1. Y2HfZrAs4 (P2/m): r2SCAN meta-GGA absorption cross section per particle volume (C_abs/V) for a small sphere immersed in water, 400 to 700 nm 13 μm²/μm³, absorption cross section per particle volume (C_abs/V) for a small sphere immersed in water, 700 to 1350 nm 13 μm²/μm³